Calculated properties

Crystal & Space group & Theory & Lowest optical phonon at the zone centre (negative if imaginary) [cm⁻¹] \\
\hline
AuAlSe2 (gold aluminum selenide) & P42/m & LDA & 38.90 \\